Calculated properties

With optB88-vdW, we obtain for bismuth incorporated on the silicon sublattice in Sc$_5$Si$_3$ (space group P6$_3$/mcm, #193) (1 in 12) (remark: doubtful: it includes the strain energy of another functional's geometry) an energy of substitution of 0.57 eV.
With r2SCAN+rVV10, we obtain for a neutral Fe-on-Ta antisite in Ta4FeP (space group P4/mcc) (24-atom cell, from the pure elements) a defect formation energy of 1.21 eV.
With optB86b-vdW, we obtain for Y$_2$SiSe (space group R$\bar{3}$m, #166) (remark: doubtful: it includes the strain energy of another functional's geometry) a heat of formation of -1.39 eV atom⁻¹.
Calculations on WRuGe$_2$(110) (space group Fm$\bar{3}$m, #225) (8.6 Å film) with HSEsol+SOC yield a calculated band gap E$_g$ of 0.00 eV.